Calculations on the S_O-Zr_Si associate in α-quartz O₂Si [P3₂21] (charge -1, spin 1/2, about C1 symmetry, nucleus: S with 1 Si at 2.02 Å and 1 Zr at 2.47 Å, part of the defect, 2.47 Å from the atom with the most spin) with HSE06 hybrid DFT yield a ³³S quadrupolar coupling constant CQ of -16.4 MHz, a ηQ of 0.30, a site spin magnetisation (Voronoi-cell integration) of 0.055 electrons, a site-projected net spin of p character (PAW sphere) of 0.016 electrons and a d-projected spin magnetization within the atom's PAW sphere of 0.007 electrons.
With DD-PBE0 on HSE06 geometries, we obtain for the Mg_Ga-S_O associate in monoclinic Ga₂O₃ (charge 0, spin 1/2, on the O site with 3 Ga at a mean 1.91 Å and the Ga site with 6 O at a mean 2.00 Å, about C1 symmetry, nucleus: S with 2 Ga at 2.21 to 2.33 Å, 1 O at 2.49 Å and 1 Mg at 2.55 Å, part of the defect and with the most spin) (remark: this charge is never the stable one) a ³³S quadrupolar coupling constant CQ of -31.4 MHz and a site spin magnetisation (Voronoi-cell integration) of 0.608 electrons.
With DD-PBE0 on HSE06 geometries, we obtain for the S_N-S_N associate in AlN (charge -1, spin 1/2, about Cs symmetry, nucleus: S with 4 Al at 2.21 to 2.25 Å, part of the defect, 2.25 Å from the atom with the most spin) a ³³S quadrupolar coupling constant CQ of 3.03 MHz and a site spin magnetisation (Voronoi-cell integration) of 0.000 electrons.